Task: estimate the r2SCAN+rVV10//rev-vdW-DF2 result for RhF on the (111) surface of rhodium (remark: the same calculation in rev-vdW-DF2 missed its lab check; the slab's lower magnetic state isn't used).
Answer: formation energy (against Rh(s), HF(g) and H2(g)) 1.02 eV

Task: estimate the RPBE//rev-vdW-DF2 result for MoNBr3 adsorbed on Mo/N-terminated β-Mo2N(001) (remark: the same calculation in rev-vdW-DF2 missed its lab check).
Answer: formation energy (against Mo(s), HBr(g), NH3(g) and H2(g)) -3.66 eV

Task: estimate the rev-vdW-DF2 result for Ni(CH2CHCH2)(CH2CCH2) on Ni-terminated delta-Ni2Si(100) (axes b < a < c) (remark: this method missed its lab check).
Answer: formation energy (against Ni(s), CH4(g) and H2(g)) 4.92 eV

Q: What does HISS give for interstitial Cl in amorphous InGaZnO4 (cooled at 3 K/ps) (at a site where it rests at charge -1 as a chloride ion, with Cl bonded to Ga at 2.47 Å, Zn at 2.79 Å, Zn at 2.81 Å, Fermi level at the conduction band minimum, against ½Cl2) (remark: a learned potential made the glass; not checked against measurements; one site in one model)?
A: The formation energy (charge -1) is -0.64 eV.

Task: estimate the HSE06 (relaxed in HSE06) result for a single O2 molecule in an interstitial position in amorphous 1:5 In-Ga oxide (site beside a cavity, triplet O2 when q = 0, no metal–O bond at either end, n-type limit with E_F at the CBM, vs. O2 gas) (remark: a learned potential made the glass; not checked against measurements, and a related check on crystals missed; without dispersion; one site in one model).
Answer: formation energy (charge 0) 1.15 eV, formation energy (charge -1) 0.25 eV and formation energy (charge -2) -0.36 eV

Task: estimate the optB88-vdW//rev-vdW-DF2 result for CCHCCHCO on the (0001) surface of ruthenium (remark: the same calculation in rev-vdW-DF2 missed its lab check).
Answer: formation energy (against CH4(g), H2O(g) and H2(g)) 4.95 eV

Q: What does HSE06 (relaxed in HSE06) give for a single N2 molecule in an interstitial position in amorphous 1:1 In-Ga oxide (adjacent to a void, where the charge 0 state is an N2 molecule with no metal bound to either N, Fermi energy at the conduction band edge, relative to gaseous N2) (remark: a learned potential made the glass; not checked against measurements; without dispersion; one site in one model)?
A: The formation energy (charge 0) is 0.99 eV.

Task: estimate the optB88-vdW//rev-vdW-DF2 result for CH3C(O)CHCCHCH on the (111) surface of iridium (remark: the same calculation in rev-vdW-DF2 missed its lab check).
Answer: formation energy (against CH4(g), H2O(g) and H2(g)) 5.13 eV

Q: What does rev-vdW-DF2 give for Al(N(CH3)2)(CH3) adsorbed on Mo(111) (remark: this method missed its lab check)?
A: The formation energy (against Al(s), CH4(g), NH3(g) and H2(g)) is -0.71 eV.

Q: What does RPBE give for a vacant surface lattice site on (210)-oriented fcc Al (bulk-truncated surface, enlarged supercell with 180 sites) (remark: not checked against measurements; this ideal face wouldn't be stable in equilibrium)?
A: The formation energy (against the bulk) is -0.02 eV.

Q: What does DD-PBE0 give for F interstitial in amorphous In-Ga-Zn-O (In:Ga:Zn = 2:3:1) (site where it relaxes to a fluoride ion in charge state -1, F coordinated to two In atoms at 2.09 and 2.23 Å, E_F at the CBM, relative to ½F2) (remark: a learned potential made the glass; not checked against measurements; one site in one model)?
A: The formation energy (charge -1) is -3.96 eV.

Task: estimate the HSE06 result for P on In's site near the interface of HfO2 on In-terminated InP(001) (3.6 Å into the InP from interface 1, the upper cation-terminated (001) face of InP against HfO2, at a site bonded to 4 P, Fermi level at the VBM of InP, against black P and tetragonal In) (remark: one site in one model; includes a wider rearrangement of the stack; its depth differs with its charge; a hybrid's energy for a metal is a doubtful reference; not checked against measurements).
Answer: formation energy (charge +2) 0.28 eV and formation energy (charge +1) 1.49 eV

Task: estimate the optB88-vdW//rev-vdW-DF2 result for Ta(HBr)(NH2) adsorbed on N-terminated ε-TaN(10-11) (remark: the same calculation in rev-vdW-DF2 missed its lab check).
Answer: formation energy (against Ta(s), HBr(g), NH3(g) and H2(g)) -1.38 eV

Q: What does optB88-vdW//rev-vdW-DF2 give for Ti(CH3)Br3* on Al-terminated Al3Ti(110) (remark: the same calculation in rev-vdW-DF2 missed its lab check)?
A: The formation energy (against Ti(s), HBr(g), CH4(g) and H2(g)) is -5.46 eV.

Task: estimate the rev-vdW-DF2 result for SiBrI2/C49-TiSi2(021) (Si-terminated, a < c < b) (remark: this method missed its lab check; the surface itself rearranges; an adsorbate has partly split; some starts fell apart, so it may be short-lived).
Answer: formation energy (against HBr(g), SiH4(g), HI(g) and H2(g)) -3.56 eV

Q: What does rev-vdW-DF2 give for CNH2 adsorbed on Si-terminated ZrSi2(021) (axes c < a < b) (remark: this method missed its lab check)?
A: The formation energy (against CH4(g), NH3(g) and H2(g)) is 1.49 eV.